[HSE06 hybrid DFT] h-BN (P63/mmc), Be_{B} defect, net spin 1 μB at charge 0 and 0 μB at charge -1: mass-weighted displacement ΔQ between the charge states (0/-1) = 0.35 amu^½ Å, largest displacement of an atom between the charge states (0/-1) = 0.05 Å
[DD-r²SCAN] HfZrO4 (Pc), Y on Zr's site next to a vacancy of O, on the O site with 1 Hf + 2 Zr neighbours at a mean 2.11 Å, net spin 1 μB at charge +2 and 0 μB at charge +1: mass-weighted displacement ΔQ between the charge states (+2/+1) = 3.20 amu^½ Å, largest displacement of an atom between the charge states (+2/+1) = 0.15 Å
[HSE06 hybrid DFT] monoclinic Ga2O3, Ca_{Ga}-Vac_{Ga}, on the Ga site with 4 O neighbours at a mean 1.84 Å and the Ga site with 6 O neighbours at a mean 2.00 Å, net spin 2 μB at charge 0 and 1 μB at charge -1 (remark: the same atoms are lower as another defect): mass-weighted displacement ΔQ between the charge states (0/-1) = 2.77 amu^½ Å, largest displacement of an atom between the charge states (0/-1) = 0.22 Å
[r2SCAN meta-GGA] corundum (Al2O3), Na_{Al} defect, net spin 2 μB at charge 0 and 1 μB at charge -1 (remark: less sure for a partly filled level): mass-weighted displacement ΔQ between the charge states (0/-1) = 1.02 amu^½ Å, largest displacement of an atom between the charge states (0/-1) = 0.07 Å
[HSE06 hybrid DFT] Al on In's site near the interface of amorphous Al2O3 on amorphous In3GaZn2O8, 2.3 Å into the amorphous In3GaZn2O8 from interface 1, at a site bonded to 5 O (remark: one site in one model; a metastable level; involves a charge at which the stack's own anions bond to each other; this method missed its lab check; includes rebonding): mass-weighted displacement ΔQ between the charge states (+2/+1) = 10.8 amu^½ Å
[DD-r²SCAN] anatase TiO2 (I41/amd), Fe_{Ti} defect, net spin 5 μB at charge -1 and 4 μB at charge -2: mass-weighted displacement ΔQ between the charge states (-1/-2) = 0.86 amu^½ Å, largest displacement of an atom between the charge states (-1/-2) = 0.06 Å
[r2SCAN meta-GGA] B1 MgO, Ga_{Mg} defect, net spin 0 μB at charge +1 and 1 μB at charge 0 (remark: one charge is never the lowest (negative U)): mass-weighted displacement ΔQ between the charge states (+1/0) = 1.57 amu^½ Å, largest displacement of an atom between the charge states (+1/0) = 0.15 Å
[HSE06 hybrid DFT] interstitial H near the Si(001)/Al2O3 interface, 1.0 Å into the amorphous Al2O3 from interface 2, the lower (001) face of Si against Al2O3, bonded to 1 O at charge +1, bonded to 1 Si at charge -1 (remark: one site in one model; its depth differs with its charge; this method missed its lab check; includes rebonding): mass-weighted displacement ΔQ between the charge states (+1/-1) = 8.6 amu^½ Å
[r2SCAN meta-GGA] monoclinic HfO2 (P21/c), C_{O}-La_{Hf}, on the O site with 3 Hf neighbours at a mean 2.08 Å, net spin 1 μB at charge +2 and 2 μB at charge +1, in a metastable form at charge +2 (remark: it has rearranged away from the named sites; one charge is never the lowest (negative U)): mass-weighted displacement ΔQ between the charge states (+2/+1) = 3.09 amu^½ Å, largest displacement of an atom between the charge states (+2/+1) = 0.20 Å
[DD-r²SCAN] α-quartz SiO2 (P3221), N_{O}-H_{i}, net spin 1 μB at charge +1 and 0 μB at charge 0: mass-weighted displacement ΔQ between the charge states (+1/0) = 1.94 amu^½ Å, largest displacement of an atom between the charge states (+1/0) = 0.17 Å
[HSE06 hybrid DFT] Ga_Hf near the a-HfO2/a-InGaZnO4 interface, 5.9 Å into the amorphous HfO2 from interface 2, at a site bonded to 7 O (remark: one site in one model; a metastable level; involves a charge at which the stack's own anions bond to each other; this method missed its lab check; includes rebonding): mass-weighted displacement ΔQ between the charge states (+1/0) = 4.8 amu^½ Å
[HSE06 hybrid DFT] tetragonal SrTiO3 (I4/mcm), Hg on Ti's site, net spin 0 μB at charge 0 and 1 μB at charge -1, in a metastable form at charge 0 (remark: one charge is never the lowest (negative U); depends on the cell's size; may include a distortion of the host itself): mass-weighted displacement ΔQ between the charge states (0/-1) = 2.33 amu^½ Å, largest displacement of an atom between the charge states (0/-1) = 0.17 Å
[HSE06 hybrid DFT] InGaZnO4 (P2/m), W_{In}-Vac_{Ga}, with its cations ordered, on the In site with 6 O neighbours at a mean 2.19 Å, net spin 1 μB at charge +1 and 0 μB at charge 0, in a metastable form at charge +1 (remark: the same atoms are lower as another defect): mass-weighted displacement ΔQ between the charge states (+1/0) = 3.45 amu^½ Å, largest displacement of an atom between the charge states (+1/0) = 0.19 Å
[HSE06 hybrid DFT] 2H-AlN, As_{Al} defect, net spin 0 μB at charge 0 and 1 μB at charge -1 (remark: one charge is never the lowest (negative U)): mass-weighted displacement ΔQ between the charge states (0/-1) = 3.43 amu^½ Å, largest displacement of an atom between the charge states (0/-1) = 0.36 Å
[HSE06 hybrid DFT] sphalerite ZnSe, P_{Se} defect, net spin 0 μB at charge +1 and 1 μB at charge 0: mass-weighted displacement ΔQ between the charge states (+1/0) = 13.04 amu^½ Å, largest displacement of an atom between the charge states (+1/0) = 0.83 Å
[r2SCAN meta-GGA] zinc-blende GaP (F-43m), interstitial Ga, net spin 0 μB at charge +1 and 1 μB at charge 0 (remark: one charge is never the lowest (negative U)): mass-weighted displacement ΔQ between the charge states (+1/0) = 11.70 amu^½ Å, largest displacement of an atom between the charge states (+1/0) = 1.16 Å